| crystal | symmetry | system | method | remark | result |
|---|---|---|---|---|---|
| polar orthorhombic (Pca21) ZrO2 with La on 6.25% of the cation sites and Mo on 3.12% of the cation sites | - | stress-free, one quasi-random Zr29La2MoO64 cell | r²SCAN+rVV10 | - | effective coordination number of O 3.2; mean bond length of O 2.139 Å |
| PtAl | P213 | off-center C on Pt's site | RPBE | not checked against measurements | formation energy relative to that of C's most stable site (extreme Pt-rich limit, where a native defect costs no energy) 1.71 eV; formation energy relative to that of C's most stable site (extreme Al-rich limit, where a native defect costs no energy) 0.00 eV; formation energy relative to that of C's most stable site (chemical potentials midway between their two extremes) 0.61 eV |
| gaseous GaMe2(OiPr)⁻ | - | doublet, anion of: isopropoxodimethylgallium | ωB97X-D3(BJ) | - | zero-point energy 4.565 eV |
| gaseous ZrCp(NH2)3 | - | name: triamido(cyclopentadienyl)zirconium | PBE0-D3(BJ)//ωB97X-D3(BJ) | not checked against measurements | vertical ionization energy 8.17 eV; adiabatic ionization energy 7.56 eV |
| polar o-ZrO₂ co-doped with cation-site Ta (6.25%) and anion-site N (3.12%) | - | zero stress, one Zr₃₀Ta₂O₆₂N₂ special quasirandom structure (SQS) | r²SCAN | not checked against measurements | mean optical permittivity 5.19 |
| cubic copper | Fm-3m | Cr substituting for Cu at an extrinsic stacking fault (ESF) on (111) | PBEsol on r²SCAN geometries | not checked against measurements | segregation energy (on the site nearest the fault plane, negative if bound) -0.005 eV |
| the gas-phase dissociative ionization e⁻ + Sn(OEt) → Sn⁺ + OEt + 2 e⁻ | - | - | PBE0-D3(BJ)//ωB97X-D3(BJ) | not checked against measurements; a structure keeps a stray imaginary mode | thermochemical threshold energy at 0 K 10.14 eV |
| gas-phase dissociative electron attachment e⁻ + GeMe2Br2 → GeMeBr2 + CH3⁻ | - | - | ωB97M-V//ωB97X-D3(BJ) | not checked against measurements | thermochemical threshold energy at 0 K 3.24 eV |
| RuAl | Pm-3m | free-standing 0.95 nm diameter [100] nanowire, 16 atoms per repeat, as Al8Ru8 | r²SCAN | this method missed its lab check on elements' work functions; magnetic here, unlike the bulk, perhaps spuriously | work function 4.32 eV |
| the gas-phase silylation Rh(hfac)(CO)2 + Si2H6 → Rh(SiH3)(CO)2 + SiH3OC(CF3)(CHC(CF3)(O)) | - | hfac: hexafluoroacetylacetonate | PBE0-D3(BJ)//ωB97X-D3(BJ) | not checked against measurements | reaction enthalpy at 298 K 68.6 kJ/mol |
| the reaction WHCl4* → WCl4* + H* on W(110) | - | - | RPBE//rev-vdW-DF2 | this method puts whole depositions too far uphill | reaction energy (each species adsorbed separately) -0.08 eV |
| amorphous SiO2 with 4.1 OH per nm² | - | MoO2Cl2 adsorbed on a full inhibitor layer of tris(dimethylamino)(methyl)silane (bound by SiMe(NMe2)3 + H* → SiC5H15N2* + C2H7N; 1.4 per nm²), less one molecule per cell,, 1.45 nm² cell | transition-state theory on optB88-vdW//r²SCAN+rVV10 | not checked against measurements; one patch of a glass that a learned potential made; the slab has a lower form; with estimated vibrations | Arrhenius activation energy of molecular desorption (400 °C) 0.89 eV; log10 of the rate constant of molecular desorption in s⁻¹ (250 °C) 9.6; log10 of the rate constant of molecular desorption in s⁻¹ (400 °C) 11.6; log10 of the rate constant of molecular desorption in s⁻¹ (550 °C) 12.8 |